Simulation summary

* cubic Si (100) with a cubic MgS (100) overlayer: r2SCAN+rVV10 ideal work of separation 0.523 J/m2, shortest nearest-neighbour distance across the interface 2.32 Å, interfacial dipole energy -1.65 eV